DFT results

1. bare Ru(0001), reaction HfCp(NMe2)3 → C11H22HfN3* + H* (by C-H scission; HfCp(NMe2)3 = (cyclopentadienyl)tris(dimethylamido)hafnium) at a full inhibitor layer of butylamine (bound by BuNH2 → C4H10N* + ½ H2; 2.5 per nm²), less one molecule per cell,, 1.57 nm² cell: r2SCAN+rVV10 (remark: an unconfirmed saddle) C–H distance between the reacting atoms in the transition state 1.47 Å, H–Ru distance between the reacting atoms in the transition state 1.68 Å, C–Ru distance between the reacting atoms in the transition state 2.08 Å
2. clean (110) facet of W, reaction Mo(cht)(CO)3 → C10H7MoO3* + H* (by C-H scission; Mo(cht)(CO)3 = tricarbonyl(cycloheptatriene)molybdenum) at a full inhibitor layer of trimethoxy(propyl)silane (bound by Si(nPr)(OMe)3 → SiC5H13O2* + CH2O* + ½ H2; 2.0 per nm²), surface cell area 1.48 nm²: r2SCAN+rVV10 (remark: an unconfirmed saddle; the inhibitors move aside, over an unknown barrier) C–H distance between the reacting atoms in the transition state 1.59 Å, H–W distance between the reacting atoms in the transition state 1.83 Å, C–W distance between the reacting atoms in the transition state 2.54 Å